methylated amorphous SiO2 with 2.8 Si-CH3/nm² and 1.4 OH/nm² (model of SiOCH), reaction Ru(tmm)(CO)3 → Ru(tmm)(CO)2* + CO (Ru(tmm)(CO)3 = tricarbonyl(trimethylenemethane)ruthenium) at a full inhibitor layer of (3-aminopropyl)triethoxysilane (bound by APTES + H* → SiC7H18NO2* + C2H6O; 0.7 per nm²), lateral cell area 1.45 nm², under 10 Pa of gas by transition-state theory on optB88-vdW//r2SCAN+rVV10 (remark: not checked against measurements; one patch of a glass that a learned potential made; the slab may have a lower form; with estimated vibrations) -> base-10 logarithm of the per-site net rate in s⁻¹ at 150 °C, assuming no competing reactions -13.6, base-10 logarithm of the per-site net rate in s⁻¹ at 250 °C, assuming no competing reactions -11.0, base-10 logarithm of the per-site net rate in s⁻¹ at 350 °C, assuming no competing reactions -9.2
TiN(111), with a full layer of O in the places of the next N, and H on one O in three, carrying the product of O-H* + MoO2Br2 → O-MoO2Br* + HBr, H2 adsorbed, 0.93 nm² cell by transition-state theory on optB88-vdW//r2SCAN+rVV10 (remark: not checked against measurements; the reference surface relaxed to a lower form) -> Arrhenius activation energy E_a,des for desorption of the intact molecule, T = 250 °C 0.01 eV, base-10 logarithm of the rate constant for desorption of the intact molecule in s⁻¹ at 150 °C 11.9, base-10 logarithm of the rate constant for desorption of the intact molecule in s⁻¹ at 250 °C 11.9, base-10 logarithm of the rate constant for desorption of the intact molecule in s⁻¹ at 350 °C 11.9, base-10 logarithm of the rate constant for desorption of the intact molecule in s⁻¹ at 450 °C 11.9
hydroxylated monoclinic HfO2(-111), with 2.3 terminal OH and 2.3 bridging OH per nm², bis(ethylcyclopentadienyl)ruthenium adsorbed on a full inhibitor layer of aniline (bound by aniline + OH* → C6H6N* + H2O; 4.6 per nm²), less one molecule per cell,, 1.31 nm² cell, gas at 10 Pa by transition-state theory on HSE06-D3(BJ)//r2SCAN+rVV10 (remark: not checked against measurements; with estimated vibrations) -> lg θ_eq for molecular adsorption at 250 °C, with no reactions considered -7.1
bare W(110) surface, reaction HfCp(NMe2)3 → C11H22HfN3* + H* (by C-H scission; HfCp(NMe2)3 = (cyclopentadienyl)tris(dimethylamido)hafnium) at a full inhibitor layer of 1-octanethiol (bound by OctSH → C8H17S* + ½ H2; 6.1 per nm²), less one molecule per cell,, lateral cell area 1.48 nm², under 10 Pa of gas by transition-state theory on r2SCAN+rVV10 (remark: not checked against measurements; from a constrained structure, not a true saddle; with estimated vibrations) -> Arrhenius activation energy of the surface reaction starting from the adsorbed state at 250 °C 4.61 eV, base-10 logarithm of the Arrhenius A factor for reaction from the adsorbed precursor state in s⁻¹ at 250 °C 8.2, log10 of the rate constant from the adsorbed state in s⁻¹ at 250 °C -36.2, log10 of the reactive uptake coefficient at 250 °C -50.6
bare Ru(0001) surface, reaction Si(OH)(OtBu)3 → C12H27O4Si* + H* (by O-H scission; Si(OH)(OtBu)3 = tris(tert-butoxy)(hydroxy)silane) at a full inhibitor layer of butanethiol (bound by BuSH → C4H9S* + ½ H2; 5.7 per nm²), lateral cell area 1.57 nm², under 10 Pa of gas by transition-state theory on rev-vdW-DF2//r2SCAN+rVV10 (remark: not checked against measurements; a surface atom is drawn up, over an unknown barrier; from a constrained structure, not a true saddle; with estimated vibrations) -> Arrhenius activation energy of the surface reaction starting from the adsorbed state at 250 °C 7.42 eV, log10 of the rate constant from the adsorbed state in s⁻¹ at 250 °C -58.0, log10 of the reactive uptake coefficient at 250 °C -72.6